{"formula": "reactant complex of the gas-phase reaction CoCp(CO)2 + Si(OCH3)(OSiH3)3 → Co(CH3O)(CO)2 + Si(OSiH3)3(cyclo[CHCHCHCHCH])", "case": "singlet; second reactant: a molecular model of a methoxy group; surface modeled: silica", "xc": "ωB97X-D3(BJ)", "distance between the Si and C atoms that become bonded in the reaction [Å]": 4.36, "bond order (Mayer) of the Si–C bond formed on going from reactants to products": 0.00}
{"formula": "first transition state in the aqueous cleavage of the Si-C bond of Si(OSiH3)(OH)2-CH3 (a cluster model of a low-k organosilicate) by F⁻ with NH4⁺", "case": "3 further explicit waters, etchant at 1 mol/L, its parts already together, associative path; at this point: Si-F forms", "xc": "B3LYP-D4/C-PCM", "distance between the central Si and the leaving C [Å]": 1.857, "imag. freq. (abs. value) [cm^-1]": 143, "interatomic distance r(Si-F) for the developing bond [Å]": 2.263, "entering group–reaction centre–leaving group angle [degrees]": 84}
{"formula": "second transition state in the aqueous cleavage of the Si-C bond of SiF3-CH2NH2 (a cluster model of a low-k film, as made or after a plasma) by HF", "case": "3 further explicit waters, etchant at 1 mol/L, associative path; at this point: Si-F forms and 3 H transfers", "xc": "B3LYP-D4/C-PCM", "distance between the central Si and the leaving C [Å]": 1.931, "imag. freq. (abs. value) [cm^-1]": 180, "interatomic distance r(Si-F) for the developing bond [Å]": 2.229, "entering group–reaction centre–leaving group angle [degrees]": 80}